crystal, symmetry, system, method, lattice constant a [Å], lattice constant b [Å], lattice constant c [Å], mean distance from the doped site to its 3 nearest neighbours [Å], change in volume per atom [%]
K2WO3S, P-1, "Nb substituting for W, 1 in 4", HSE, 13.15, 6.208, 7.736, 1.801, -0.044